## ScZrRuPt (space group F-43m), +2% biaxial strain parallel to (001), zero out-of-plane strain
LDA (VWN) results
near-Fermi-level density of states (DOS, window half-width ≈ 0.2 eV): 0.750 states/eV per atom
average Fermi velocity: 4.407 10⁵ m/s

## AgAuS2 (space group C2/m), uniaxial ε_[100] = +2%, ε_⊥ = 0
r2SCAN-L results
near-Fermi-level density of states (DOS, window half-width ≈ 0.2 eV): 0.098 states/eV per atom

## ZnGe (space group C2/m)
DFT-PBEsol results
near-Fermi-level density of states (DOS, window half-width ≈ 0.2 eV): 0.212 states/eV per atom
average Fermi velocity: 9.604 10⁵ m/s
isotropically averaged Drude plasma energy: 5.818 eV
direction-averaged ρλ: 16.42 10⁻¹⁶ Ω m²

## 1T-PdSe2 (space group P-3m1), at 5 GPa
rev-vdW-DF2 results
near-Fermi-level density of states (DOS, window half-width ≈ 0.2 eV): 0.422 states/eV per atom

## Ti2TaSn (space group Cmcm)
MS0 results
near-Fermi-level density of states (DOS, window half-width ≈ 0.2 eV): 0.825 states/eV per atom

## MoP (space group Fm-3m)
DFT-HSE06 results
near-Fermi-level density of states (DOS, window half-width ≈ 0.2 eV): 0.904 states/eV per atom
average Fermi velocity: 5.590 10⁵ m/s

## AgAlGe (space group F-43m)
DFT-r2SCAN results
near-Fermi-level density of states (DOS, window half-width ≈ 0.2 eV): 0.188 states/eV per atom
average Fermi velocity: 7.920 10⁵ m/s

## BaAl2Si2 (space group I4/mmm)
DFT-PBEsol results
near-Fermi-level density of states (DOS, window half-width ≈ 0.2 eV): 0.236 states/eV per atom
isotropically averaged Drude plasma energy: 4.320 eV
Drude ħω_p (ab-plane component): 4.234 eV
ω_p ∥ c: 4.487 eV
direction-averaged ρλ: 21.95 10⁻¹⁶ Ω m²
in-plane ρλ product: 23.30 10⁻¹⁶ Ω m²

## CdHf3N4 (space group Pm-3m)
DFT-r2SCAN results
near-Fermi-level density of states (DOS, window half-width ≈ 0.2 eV): 0.157 states/eV per atom

## Sr4CoAu (space group P4/mmm)
DFT-r2SCAN results
near-Fermi-level density of states (DOS, window half-width ≈ 0.2 eV): 0.773 states/eV per atom
near-E_F spin polarization: -20.82 %
largest local spin magnetic moment μ_spin: 1.826 μ_B

## Ga2SnPbSe2 (space group Cm), on the lattice of Ga2SnGeSe2
r2SCAN+rVV10 results
near-Fermi-level density of states (DOS, window half-width ≈ 0.2 eV): 0.284 states/eV per atom

## TiAgZn2 (space group Fm-3m)
WC results
near-Fermi-level density of states (DOS, window half-width ≈ 0.2 eV): 0.635 states/eV per atom
average Fermi velocity: 3.280 10⁵ m/s

## Nb3Co (space group Pm-3n)
DFT-r2SCAN results
remark: doubtful: a missing or small moment may come from starting with too little spin, or none
near-Fermi-level density of states (DOS, window half-width ≈ 0.2 eV): 0.750 states/eV per atom

## Mg5PdSn (space group P4/mmm)
DFT-HSE06 results
near-Fermi-level density of states (DOS, window half-width ≈ 0.2 eV): 0.221 states/eV per atom

## In3SbSe2 (space group Immm), at 0.5 GPa
SG4 results
near-Fermi-level density of states (DOS, window half-width ≈ 0.2 eV): 0.296 states/eV per atom

## SrMn2Bi2 (space group P-3m1)
DFT-r2SCAN results
remark: not the ground state
near-Fermi-level density of states (DOS, window half-width ≈ 0.2 eV): 0.262 states/eV per atom
near-E_F spin polarization: -66.15 %
largest local spin magnetic moment μ_spin: 4.639 μ_B

## Zr2MoAu (space group Fm-3m)
DFT (LDA) results
near-Fermi-level density of states (DOS, window half-width ≈ 0.2 eV): 0.764 states/eV per atom
average Fermi velocity: 4.354 10⁵ m/s
polycrystalline shear modulus in the Voigt-Reuss-Hill approximation: 51.63 GPa
aggregate Young's modulus Y (VRH): 140.9 GPa
C11: 218.2 GPa
C12: 150.1 GPa

## B2 TiRu (space group Pm-3m), +6.75% shear strain between [001] and [110]
LAK results
near-Fermi-level density of states (DOS, window half-width ≈ 0.2 eV): 0.210 states/eV per atom
average Fermi velocity: 7.027 10⁵ m/s
ΔE vs. the undeformed cell: 20.10 meV atom⁻¹
σ_shear: 6.533 GPa

## SrAu2 (space group Fd-3m), fixed SrPd2 cell
optB86b-vdW results
near-Fermi-level density of states (DOS, window half-width ≈ 0.2 eV): 0.581 states/eV per atom

## MnO (space group P63mc)
DFT-PBEsol results
remark: not the ground state
near-Fermi-level density of states (DOS, window half-width ≈ 0.2 eV): 0.280 states/eV per atom
near-E_F spin polarization: -26.89 %
largest local spin magnetic moment μ_spin: 4.128 μ_B
experiment: MnO (Fm-3m): ordered moment 5 μB (for Mn, neutron diffraction)

## In3GaBi4 (space group P-4m2)
WC results
near-Fermi-level density of states (DOS, window half-width ≈ 0.2 eV): 0.145 states/eV per atom

## Ni6InSn (space group P-6m2)
DFT-PBEsol results
near-Fermi-level density of states (DOS, window half-width ≈ 0.2 eV): 1.059 states/eV per atom
polycrystalline shear modulus in the Voigt-Reuss-Hill approximation: 71.07 GPa
aggregate Young's modulus Y (VRH): 188.9 GPa
C11: 279.4 GPa
C12: 138.1 GPa
C13: 123.8 GPa

## Ti3SnH (space group Pm-3m)
r2SCAN+SOC results
near-Fermi-level density of states (DOS, window half-width ≈ 0.2 eV): 1.030 states/eV per atom

## ZrZnCuIn (space group F-43m)
HSE03 results
near-Fermi-level density of states (DOS, window half-width ≈ 0.2 eV): 0.322 states/eV per atom
average Fermi velocity: 5.478 10⁵ m/s
polycrystalline shear modulus in the Voigt-Reuss-Hill approximation: 38.51 GPa
aggregate Young's modulus Y (VRH): 103.0 GPa
C11: 139.9 GPa
C12: 88.59 GPa

## hcp Pb, starting from hexagonal close packing
DFT-HSE06 results
near-Fermi-level density of states (DOS, window half-width ≈ 0.2 eV): 0.465 states/eV per atom
average Fermi velocity: 13.59 10⁵ m/s

## NbV2Rh3 (space group P4/mmm)
DFT-r2SCAN results
near-Fermi-level density of states (DOS, window half-width ≈ 0.2 eV): 0.982 states/eV per atom
isotropically averaged Drude plasma energy: 6.516 eV
Drude ħω_p (ab-plane component): 6.802 eV
ω_p ∥ c: 5.903 eV
direction-averaged ρλ: 6.069 10⁻¹⁶ Ω m²
in-plane ρλ product: 5.419 10⁻¹⁶ Ω m²

## W2Ru (space group P4/mmm), on the lattice of Ta2Ru
DFT (LDA) results
near-Fermi-level density of states (DOS, window half-width ≈ 0.2 eV): 1.422 states/eV per atom

## SrZn2SnSi (space group I4mm), fixed SrZn2GaSi cell
LAK results
near-Fermi-level density of states (DOS, window half-width ≈ 0.2 eV): 0.204 states/eV per atom

## ZrIn2Al (space group I-4m2)
r2SCAN-L results
near-Fermi-level density of states (DOS, window half-width ≈ 0.2 eV): 0.368 states/eV per atom
average Fermi velocity: 6.016 10⁵ m/s

## Hf2TiMoN4 (space group P2/m)
DFT-HSE06 results
near-Fermi-level density of states (DOS, window half-width ≈ 0.2 eV): 0.195 states/eV per atom

## LaY3Ag2 (space group P4/mmm)
rev-vdW-DF2 results
near-Fermi-level density of states (DOS, window half-width ≈ 0.2 eV): 1.143 states/eV per atom

## Y2CuAgSn (space group Amm2), at 4 GPa
DFT-PBEsol results
near-Fermi-level density of states (DOS, window half-width ≈ 0.2 eV): 0.701 states/eV per atom